First-principles data

* lead germanide PbGe7 (space group P3m1): rSCAN (remark: doubtful: it includes the strain energy of another functional's geometry) formation energy per atom 0.13 eV per atom
* ordered Ge0.2Si0.8C (space group P3m1): r²SCAN (remark: doubtful: it includes the strain energy of another functional's geometry) formation energy per atom -0.21 eV per atom
* Hf2VSnSe8 (space group P-3m1): PBE+D3(BJ) formation energy per atom -0.88 eV per atom
* Bi6Se2Te7 (space group C2/m): LDA (remark: doubtful: it includes the strain energy of another functional's geometry) formation energy per atom -0.21 eV per atom